DFT results

Crystal; Symmetry; Method; Remark; E_f [eV per atom]
cubic V4SiS8; F-43m; LDA; doubtful: it includes the strain energy of another functional's geometry; -1.10
Mg2Sc3AlO8; R-3m; r²SCAN; -; -3.49
cubic CoCu4Sn; F-43m; r²SCAN; not the ground state; 0.17
tetragonal In5P2As2Sb; I-4m2; LDA; -; -0.16
monoclinic SnTiO3; P21/m; r²SCAN; -; -2.53
tetragonal SrHN; I4mm; RPA@r2SCAN; -; -0.73
YHfIr2; P4/mmm; PBEsol; -; -0.84
monoclinic scandium orthotantalate; C2/c; SevenNet-0 (machine-learned potential); -; -3.18
hexagonal TiIrP; P-62m; HSE06; -; -1.16
orthorhombic Mg5CdHfO8; Immm; MACE-MPA-0 (machine-learned potential); -; -2.65
TiVC; I41md; optB86b-vdW; -; -0.57
Sc3Zr3Ru3CuPt2; Imm2; N12; -; -0.67
CaLaSe2; P4/mmm; r²SCAN; -; -2.24
trigonal SnPbGe2Te6; P312; LDA; -; -0.13
orthorhombic KCuO; Cmcm; r²SCAN; -; -1.07
Ba4SrN2S2; C2/m; SevenNet-0+D3(BJ) (machine-learned potential); -; -1.22
Mg2La2Ag3AuAl2; C2; BLYP; doubtful: it includes the strain energy of another functional's geometry; -0.47
TaAl5; Amm2; PET-OMAD-S (machine-learned potential); -; -0.10
tetragonal Sc2MoAl5; I4mm; HSE06; doubtful: it includes the strain energy of another functional's geometry; -0.37
rhombohedral MgHf2C; R3m; r²SCAN; -; -0.55
cubic PtAuAl2; Fm-3m; RPA@r2SCAN; -; -0.60
Li2SnGeS4; Cm; r²SCAN; -; -0.90
Ba3CaSbTe2Cl; Immm; PBEsol; -; -1.65
orthorhombic KNa2CdH5; Immm; PBEsol; -; -0.10